{"compound": "MgInBr3", "space_group": "Pnma", "system": "(010) facet, 5.9 Å thick", "method": "DFT (r2SCAN)", "surface energy [J/m²]": 0.20}
{"compound": "ordered Hf0.5Zr0.5Ga", "space_group": "I-4m2", "system": "(100) facet, 9.6 Å thick", "method": "DFT (r2SCAN)", "surface energy [J/m²]": 2.15}
{"compound": "K2S2O5", "space_group": "P2_1/m", "system": "(010) facet, 9.2 Å thick", "method": "HISS", "remark": "doubtful: it includes the strain energy of another functional's geometry", "surface energy [J/m²]": 0.28}
{"compound": "YAu2Ga2", "space_group": "I4/mmm", "system": "(100) facet, 7.9 Å thick", "method": "optB86b-vdW", "remark": "doubtful: it includes the strain energy of another functional's geometry", "surface energy [J/m²]": 1.24}
{"compound": "Ba2CaCu2ZnO6", "space_group": "P4/mmm", "system": "(101) facet, 3.7 Å thick", "method": "WC", "surface energy [J/m²]": 0.84}
{"compound": "Ti5Sn", "space_group": "Cmmm", "system": "(100) facet, 4.0 Å thick", "method": "SOGGA", "remark": "doubtful: it includes the strain energy of another functional's geometry", "surface energy [J/m²]": 1.88}
{"compound": "TaWAu", "space_group": "P4/nmm", "system": "(100) facet, 6.6 Å thick", "method": "SCAN+rVV10", "remark": "doubtful: it includes the strain energy of another functional's geometry", "surface energy [J/m²]": 2.91}
{"compound": "ordered InP0.6Sb0.4", "space_group": "C2", "system": "(100) facet, 9.7 Å thick", "method": "DFT (PBEsol)", "surface energy [J/m²]": 0.69}
{"compound": "La3NPBi", "space_group": "P2_1/m", "system": "(110) facet, 7.7 Å thick", "method": "hybrid DFT (HSE06)", "remark": "doubtful: it includes the strain energy of another functional's geometry", "surface energy [J/m²]": 0.73}
{"compound": "ZrAu2", "space_group": "I4/mmm", "system": "(100) facet, 5.3 Å thick", "method": "r²SCAN+SOC", "surface energy [J/m²]": 1.89}
{"compound": "WTi2VC4", "space_group": "R3m", "system": "(11-20) surface, 4.5 Å film", "method": "SOGGA", "remark": "doubtful: it includes the strain energy of another functional's geometry", "surface energy [J/m²]": 3.71}
{"compound": "K2HgGeSe4", "space_group": "I-42m", "system": "(100) facet, 7.9 Å thick", "method": "HISS", "remark": "doubtful: it includes the strain energy of another functional's geometry", "surface energy [J/m²]": 0.18}
{"compound": "BaSF", "space_group": "C2/m", "system": "(100) facet, 5.9 Å thick", "method": "hybrid DFT (HSE06)", "surface energy [J/m²]": 0.59}
{"compound": "MgZrN2", "space_group": "I4_1/amd", "system": "(101) facet, 16.0 Å thick", "method": "r²SCAN+SOC", "surface energy [J/m²]": 1.64}
{"compound": "Hf4RuRh3", "space_group": "I4/mmm", "system": "(100) facet, 9.0 Å thick", "method": "HISS", "remark": "doubtful: it includes the strain energy of another functional's geometry", "surface energy [J/m²]": 1.75}
{"compound": "U2Co3Si", "space_group": "P63/mmc", "system": "(10-10) surface, 8.7 Å film", "method": "PBEsol+SOC", "surface energy [J/m²]": 2.53}